Computed values

We ran GGA-PBE on Cu₂PS₂Sc in I4/mmm and found that its volume is 18.7 A^3/atom.

We ran PET-MAD-S 1.6 (machine-learned potential) on HfO₈TiZr₂ in Pm and found that its volume is 11.3 A^3/atom.